Simulation summary

| Formula | Symmetry | Case | Theory | Remark | Result |
|---|---|---|---|---|---|
| Al₅W | P6₃22 | Cr replacing W (Cr(W)), sublattice concentration 1/6 | LAK | - | density of states within about 0.4 eV of the Fermi level 0.189 states/eV per atom |
| AlCuBaSi₂ | I-4m2 | - | optB88-vdW | - | density of states within about 0.4 eV of the Fermi level 0.249 states/eV per atom |
| Cu2NiGeS4 | Fmm2 | - | DFT (PBEsol) | - | density of states within about 0.4 eV of the Fermi level 0.643 states/eV per atom; spin polarisation near the Fermi level -8.10 % |
| Ni₁₀LaSr | Pmmm | - | DFT (r2SCAN) | - | density of states within about 0.4 eV of the Fermi level 0.956 states/eV per atom; spin polarisation near the Fermi level -60.13 %; largest spin moment on one atom 0.570 μB |
| ScTiNi | P-62m | Mg substituting for Sc, 1 in 9 | r2SCAN+SOC | - | density of states within about 0.4 eV of the Fermi level 0.788 states/eV per atom |
| Mn₂CaBaO₅ | P4/mmm | neutral vacancy on the Mn sublattice (V(Mn)), 36-atom supercell | BEEF-vdW | not the ground state | density of states within about 0.4 eV of the Fermi level 0.183 states/eV per atom; spin polarisation near the Fermi level 88.94 %; net spin moment of the cell 25 μB; largest spin moment on one atom 3.636 μB |
| Ga₄Zn₄AuMg₂₃ | P1 | - | DFT (r2SCAN) | - | density of states within about 0.4 eV of the Fermi level 0.357 states/eV per atom |
| Mg3ZnAl3Ge2 | P31m | - | DFT-LDA | - | density of states within about 0.4 eV of the Fermi level 0.300 states/eV per atom |
| AlV₃Zr₂ | R-3m | Mo replacing Zr (Mo(Zr)), 12.5% Mo doping | SCAN+rVV10 | - | density of states within about 0.4 eV of the Fermi level 1.319 states/eV per atom |
| Zr₄N₃ | P-1 | Hf replacing Zr (Hf(Zr)) (5-fold site), sublattice concentration 1/16 | r2SCAN+SOC | - | density of states within about 0.4 eV of the Fermi level 0.364 states/eV per atom |
| Nb₂Ti₅HfN₈ | I4/mmm | Fe replacing Ti (Fe(Ti)) (site 1 of 2), 10% Fe doping | AM05 | - | density of states within about 0.4 eV of the Fermi level 0.449 states/eV per atom; spin polarisation near the Fermi level -4.24 %; net spin moment of the cell 3.35 μB; largest spin moment on one atom 2.942 μB |
| Ni₃Ru₃Mo₂ | P-6m2 | Ag replacing Ru (Ag(Ru)), sublattice concentration 1/9 | DFT-LDA | - | density of states within about 0.4 eV of the Fermi level 0.836 states/eV per atom |
| Nb6AlGaC2 | Amm2 | - | DFT-LDA | - | density of states within about 0.4 eV of the Fermi level 0.463 states/eV per atom |
| PbTa₃S₆ | P6₃/mcm | - | hybrid DFT (HSE06) | - | density of states within about 0.4 eV of the Fermi level 0.240 states/eV per atom |
| beta-ZrSi | - | Au replacing Si (Au(Si)), sublattice concentration 1/12 | r2SCAN+rVV10 | - | density of states within about 0.4 eV of the Fermi level 0.381 states/eV per atom |
| ZrHf₂C₃ | P-3m1 | Nb replacing Zr (Nb(Zr)), 12.5% Nb doping | r2SCAN+SOC | - | density of states within about 0.4 eV of the Fermi level 0.142 states/eV per atom |
| La₈GeSe₇ | I4/mmm | neutral H interstitial (Hᵢ), 32-atom supercell | SG4 | - | density of states within about 0.4 eV of the Fermi level 0.524 states/eV per atom |
| Lu2Ir2O7 | Fd-3m | - | BLYP | - | density of states within about 0.4 eV of the Fermi level 0.459 states/eV per atom |
| L12 Co₃Ta | - | Pt replacing Ta (Pt(Ta)), sublattice concentration 1/8 | r2SCAN+rVV10 | - | density of states within about 0.4 eV of the Fermi level 0.705 states/eV per atom; spin polarisation near the Fermi level -76.55 %; net spin moment of the cell 18.92 μB; largest spin moment on one atom 1.184 μB |
| Pd3Pb2Te2 | Pmmn | - | DFT (PBEsol) | - | density of states within about 0.4 eV of the Fermi level 0.335 states/eV per atom |
| fct PtCo | - | Ag replacing Co (Ag(Co)), sublattice concentration 1/16 | DFT (r2SCAN) | - | density of states within about 0.4 eV of the Fermi level 0.777 states/eV per atom; spin polarisation near the Fermi level -62.17 %; net spin moment of the cell 37.22 μB; largest spin moment on one atom 2.211 μB |
| PdCoFeMn | P4mm | neutral Fe-on-Mn antisite defect (Fe(Mn)), 32-atom supercell | SOGGA | - | density of states within about 0.4 eV of the Fermi level 1.214 states/eV per atom; spin polarisation near the Fermi level 8.33 %; net spin moment of the cell 54.74 μB; largest spin moment on one atom 2.819 μB |
| MgSc2Ni | P4/mmm | - | HISS | - | density of states within about 0.4 eV of the Fermi level 0.523 states/eV per atom |
| Mo₃Ta₂ | I4/mmm | neutral vacancy on the Mo sublattice (V(Mo)) (8-fold site), 25-atom supercell | DFT (PBEsol) | - | density of states within about 0.4 eV of the Fermi level 0.593 states/eV per atom |